Simulation summary

gas-phase reaction AlBr3(NCMe) → AlBr3 + MeCN, NCMe: acetonitrile | a collision-limit estimate on r²SCAN-D4//PBE0-D3(BJ) (remark: not checked against measurements) | log10 of the upper-bound first-order rate constant (s⁻¹) in the high-pressure limit at 200 °C: 4.7 | log10 of the upper-bound first-order rate constant (s⁻¹) in the high-pressure limit at 300 °C: 7.0 | log10 of the upper-bound first-order rate constant (s⁻¹) in the high-pressure limit at 400 °C: 8.6
gas-phase reaction WMeF5 → WF5 + Me | a collision-limit estimate on ωB97M-V//PBE0-D3(BJ) (remark: not checked against measurements) | log10 of the upper-bound first-order rate constant (s⁻¹) in the high-pressure limit at 200 °C: -2.4 | log10 of the upper-bound first-order rate constant (s⁻¹) in the high-pressure limit at 300 °C: 1.2 | log10 of the upper-bound first-order rate constant (s⁻¹) in the high-pressure limit at 400 °C: 3.7
gas-phase reaction LaCl2 → LaCl + Cl | a collision-limit estimate on r²SCAN-D4//PBE0-D3(BJ) (remark: not checked against measurements; a ground state's spin is unsure) | log10 of the upper-bound first-order rate constant (s⁻¹) in the high-pressure limit at 200 °C: -41.0 | log10 of the upper-bound first-order rate constant (s⁻¹) in the high-pressure limit at 300 °C: -31.2 | log10 of the upper-bound first-order rate constant (s⁻¹) in the high-pressure limit at 400 °C: -24.2
gas-phase reaction [ZnMe(OMe)]2 → 2 ZnMe(OMe) | a collision-limit estimate on ωB97M-V//PBE0-D3(BJ) (remark: not checked against measurements) | log10 of the upper-bound first-order rate constant (s⁻¹) in the high-pressure limit at 200 °C: 0.8 | log10 of the upper-bound first-order rate constant (s⁻¹) in the high-pressure limit at 300 °C: 3.8 | log10 of the upper-bound first-order rate constant (s⁻¹) in the high-pressure limit at 400 °C: 6.0
gas-phase reaction BCl(OH)2 → BCl(OH) + OH | a collision-limit estimate on ωB97M-V//PBE0-D3(BJ) (remark: not checked against measurements) | log10 of the upper-bound first-order rate constant (s⁻¹) in the high-pressure limit at 200 °C: -49.5 | log10 of the upper-bound first-order rate constant (s⁻¹) in the high-pressure limit at 300 °C: -37.6 | log10 of the upper-bound first-order rate constant (s⁻¹) in the high-pressure limit at 400 °C: -29.2
gas-phase reaction LaCl2(SH) → LaCl2 + SH | a collision-limit estimate on PBE0-D3(BJ) (remark: not checked against measurements) | log10 of the upper-bound first-order rate constant (s⁻¹) in the high-pressure limit at 200 °C: -26.0 | log10 of the upper-bound first-order rate constant (s⁻¹) in the high-pressure limit at 300 °C: -18.5 | log10 of the upper-bound first-order rate constant (s⁻¹) in the high-pressure limit at 400 °C: -13.3
gas-phase reaction ZrEt → Zr + Et | a collision-limit estimate on r²SCAN-D4//PBE0-D3(BJ) (remark: not checked against measurements; a ground state's spin is unsure; spin-orbit coupling is treated only roughly) | log10 of the upper-bound first-order rate constant (s⁻¹) in the high-pressure limit at 200 °C: -8.7 | log10 of the upper-bound first-order rate constant (s⁻¹) in the high-pressure limit at 300 °C: -4.3 | log10 of the upper-bound first-order rate constant (s⁻¹) in the high-pressure limit at 400 °C: -1.2
gas-phase reaction BCl2(OPh) → BCl2 + OPh | a collision-limit estimate on r²SCAN-D4//PBE0-D3(BJ) (remark: not checked against measurements) | log10 of the upper-bound first-order rate constant (s⁻¹) in the high-pressure limit at 200 °C: -30.0 | log10 of the upper-bound first-order rate constant (s⁻¹) in the high-pressure limit at 300 °C: -21.3 | log10 of the upper-bound first-order rate constant (s⁻¹) in the high-pressure limit at 400 °C: -15.3
gas-phase reaction BCl2(NHiPr) → BCl2 + NHiPr | a collision-limit estimate on PBE0-D3(BJ) (remark: not checked against measurements) | log10 of the upper-bound first-order rate constant (s⁻¹) in the high-pressure limit at 200 °C: -39.0 | log10 of the upper-bound first-order rate constant (s⁻¹) in the high-pressure limit at 300 °C: -28.6 | log10 of the upper-bound first-order rate constant (s⁻¹) in the high-pressure limit at 400 °C: -21.4
the gas-phase reaction TaF2Cl3 → TaF2Cl2 + Cl | a collision-limit estimate on ωB97M-V//PBE0-D3(BJ) (remark: not checked against measurements) | log10 of the upper-bound first-order rate constant (s⁻¹) in the high-pressure limit at 200 °C: -24.3 | log10 of the upper-bound first-order rate constant (s⁻¹) in the high-pressure limit at 300 °C: -17.0 | log10 of the upper-bound first-order rate constant (s⁻¹) in the high-pressure limit at 400 °C: -11.9
the gas-phase reaction [InBr3]2 → 2 InBr3 | a collision-limit estimate on ωB97M(2)//PBE0-D3(BJ) (remark: not checked against measurements) | log10 of the upper-bound first-order rate constant (s⁻¹) in the high-pressure limit at 200 °C: 5.9 | log10 of the upper-bound first-order rate constant (s⁻¹) in the high-pressure limit at 300 °C: 8.2 | log10 of the upper-bound first-order rate constant (s⁻¹) in the high-pressure limit at 400 °C: 9.8
gas-phase reaction [AlMeCl2]2 → 2 AlMeCl2 | a collision-limit estimate on PBE0-D3(BJ) (remark: not checked against measurements) | log10 of the upper-bound first-order rate constant (s⁻¹) in the high-pressure limit at 200 °C: 4.0 | log10 of the upper-bound first-order rate constant (s⁻¹) in the high-pressure limit at 300 °C: 6.5 | log10 of the upper-bound first-order rate constant (s⁻¹) in the high-pressure limit at 400 °C: 8.3
gas-phase reaction [CdF2]2 → 2 CdF2 | a collision-limit estimate on ωB97M-V//PBE0-D3(BJ) (remark: not checked against measurements) | log10 of the upper-bound first-order rate constant (s⁻¹) in the high-pressure limit at 200 °C: 0.8 | log10 of the upper-bound first-order rate constant (s⁻¹) in the high-pressure limit at 300 °C: 3.5 | log10 of the upper-bound first-order rate constant (s⁻¹) in the high-pressure limit at 400 °C: 5.5
the gas-phase reaction [AlMe2(OAc)]2 → 2 AlMe2(OAc) | a collision-limit estimate on ωB97M(2)//PBE0-D3(BJ) (remark: not checked against measurements) | log10 of the upper-bound first-order rate constant (s⁻¹) in the high-pressure limit at 200 °C: 6.7 | log10 of the upper-bound first-order rate constant (s⁻¹) in the high-pressure limit at 300 °C: 8.9 | log10 of the upper-bound first-order rate constant (s⁻¹) in the high-pressure limit at 400 °C: 10.4
the gas-phase reaction W(O)Me4 → W(O)Me3 + Me | a collision-limit estimate on PBE0-D3(BJ) (remark: not checked against measurements) | log10 of the upper-bound first-order rate constant (s⁻¹) in the high-pressure limit at 200 °C: -0.6 | log10 of the upper-bound first-order rate constant (s⁻¹) in the high-pressure limit at 300 °C: 2.9 | log10 of the upper-bound first-order rate constant (s⁻¹) in the high-pressure limit at 400 °C: 5.3
the gas-phase reaction InH3(PH3) → InH3 + PH3 | a collision-limit estimate on PBE0-D3(BJ) (remark: not checked against measurements) | log10 of the upper-bound first-order rate constant (s⁻¹) in the high-pressure limit at 200 °C: 11.0 | log10 of the upper-bound first-order rate constant (s⁻¹) in the high-pressure limit at 300 °C: 11.8 | log10 of the upper-bound first-order rate constant (s⁻¹) in the high-pressure limit at 400 °C: 12.3
gas-phase reaction SiBr4 → SiBr3 + Br | a collision-limit estimate on ωB97M(2)//PBE0-D3(BJ) (remark: not checked against measurements) | log10 of the upper-bound first-order rate constant (s⁻¹) in the high-pressure limit at 200 °C: -23.0 | log10 of the upper-bound first-order rate constant (s⁻¹) in the high-pressure limit at 300 °C: -15.9 | log10 of the upper-bound first-order rate constant (s⁻¹) in the high-pressure limit at 400 °C: -10.9
gas-phase reaction AsCl2(OH) → AsCl2 + OH | a collision-limit estimate on r²SCAN-D4//PBE0-D3(BJ) (remark: not checked against measurements) | log10 of the upper-bound first-order rate constant (s⁻¹) in the high-pressure limit at 200 °C: -20.2 | log10 of the upper-bound first-order rate constant (s⁻¹) in the high-pressure limit at 300 °C: -13.6 | log10 of the upper-bound first-order rate constant (s⁻¹) in the high-pressure limit at 400 °C: -8.9
gas-phase reaction SbH2(NHMe) → SbH2 + NHMe | a collision-limit estimate on ωB97M-V//PBE0-D3(BJ) (remark: not checked against measurements) | log10 of the upper-bound first-order rate constant (s⁻¹) in the high-pressure limit at 200 °C: -6.6 | log10 of the upper-bound first-order rate constant (s⁻¹) in the high-pressure limit at 300 °C: -2.3 | log10 of the upper-bound first-order rate constant (s⁻¹) in the high-pressure limit at 400 °C: 0.7
gas-phase reaction Zr(NiPr2)(OMe)3 → Zr(OMe)3 + NiPr2 | a collision-limit estimate on ωB97M-V//PBE0-D3(BJ) (remark: not checked against measurements) | log10 of the upper-bound first-order rate constant (s⁻¹) in the high-pressure limit at 200 °C: -19.1 | log10 of the upper-bound first-order rate constant (s⁻¹) in the high-pressure limit at 300 °C: -12.2 | log10 of the upper-bound first-order rate constant (s⁻¹) in the high-pressure limit at 400 °C: -7.3
gas-phase reaction WBr3 → WBr2 + Br | a collision-limit estimate on r²SCAN-D4//PBE0-D3(BJ) (remark: not checked against measurements; a ground state's spin is unsure) | log10 of the upper-bound first-order rate constant (s⁻¹) in the high-pressure limit at 200 °C: -23.9 | log10 of the upper-bound first-order rate constant (s⁻¹) in the high-pressure limit at 300 °C: -16.8 | log10 of the upper-bound first-order rate constant (s⁻¹) in the high-pressure limit at 400 °C: -11.7
gas-phase reaction Al(iPrCp)3 → Al(iPrCp)2 + iPrCp | a collision-limit estimate on ωB97M-V//PBE0-D3(BJ) (remark: not checked against measurements) | log10 of the upper-bound first-order rate constant (s⁻¹) in the high-pressure limit at 200 °C: -8.8 | log10 of the upper-bound first-order rate constant (s⁻¹) in the high-pressure limit at 300 °C: -3.5 | log10 of the upper-bound first-order rate constant (s⁻¹) in the high-pressure limit at 400 °C: 0.3
the gas-phase reaction SiH3(CH2Ph) → SiH3 + CH2Ph | a collision-limit estimate on ωB97M-V//PBE0-D3(BJ) (remark: not checked against measurements) | log10 of the upper-bound first-order rate constant (s⁻¹) in the high-pressure limit at 200 °C: -16.7 | log10 of the upper-bound first-order rate constant (s⁻¹) in the high-pressure limit at 300 °C: -10.6 | log10 of the upper-bound first-order rate constant (s⁻¹) in the high-pressure limit at 400 °C: -6.2
gas-phase reaction GaH → Ga + H | a collision-limit estimate on r²SCAN-D4//PBE0-D3(BJ) (remark: not checked against measurements) | log10 of the upper-bound first-order rate constant (s⁻¹) in the high-pressure limit at 200 °C: -14.6 | log10 of the upper-bound first-order rate constant (s⁻¹) in the high-pressure limit at 300 °C: -9.4 | log10 of the upper-bound first-order rate constant (s⁻¹) in the high-pressure limit at 400 °C: -5.7